Calculated properties

Within HSE06@PBE, YLuSi<sub>2</sub>O<sub>7</sub> (space group C2) is found to have a calculated energy band gap of 6.64 eV.